compound, symmetry, measured, functional, zero-frequency electronic refractive index, optical dielectric constant, n(589 nm), zero-frequency electronic birefringence Δn(0), Δn at 589 nm, Abbe number
C10H8ClN3O2Zn, "P-1, No. 2", -, r2SCAN+rVV10 shifted to the HSE06 gap, 1.81, 3.26, 1.86, 0.413, 0.490, 18
KSnVO5, "C2/c, No. 15", -, r2SCAN shifted to the HSE06 gap, 1.93, 3.73, 1.98, 0.080, 0.091, 25
K3UF7, "I41/a, No. 88", "K3UF7 (phase not stated): refractive index = 1.426 (at 589 nm, greatest principal value)", r2SCAN+U shifted to the HSE06 gap, 1.47, 2.15, 1.47, 0.001, 0.001, 78
C16H10Br2F4N6O2, "P-1, No. 2", -, r2SCAN+rVV10 shifted to the HSE06 gap, 1.76, 3.11, 1.80, 0.390, 0.429, 26